According to r²SCAN+rVV10, Ta₅VC₆ (C2/m, no. 12) has a net spin moment of 0.00 μB/atom.

According to r²SCAN+rVV10, BaLu₂Te₄ (Pnma, no. 62) has a formation energy of -1.75 eV per atom.